First-principles data

O dangling bond (backed by two Hf) with Cl in place of the O near the interface of amorphous HfO2 on monolayer WSe2, 1.5 Å into the a-HfO₂ from interface 1 / HSE06+D3(BJ) (remark: one site in one model; not checked against measurements) / passivation reaction energy (negative if exothermic) exchanging atoms with Cl2 molecules and O2 molecules (Fermi level at mid-gap of monolayer WSe2) 1.12 eV
O dangling bond (backed by two Hf) with Cl in place of the O near the interface of amorphous HfO2 on monolayer WS2, 1.4 Å into the a-HfO₂ from interface 2 / r²SCAN+rVV10 (remark: one site in one model; not checked against measurements) / passivation reaction energy (negative if exothermic) exchanging atoms with Cl2 molecules and O2 molecules (Fermi level at mid-gap of monolayer WS2) 0.05 eV